Zn5MgS4Se2 in No. 156, at 1 GPa by BLYP -> calculated electronic band gap 1.6 eV
ordered PbS0.4Se0.2Te0.4 in No. 107, +2.4% biaxial strain in the (110) plane, other dimensions held by LAK -> E_strained − E_unstrained 9.223 meV atom⁻¹, mean in-plane stress σ_∥ (positive = tensile) 1.720 GPa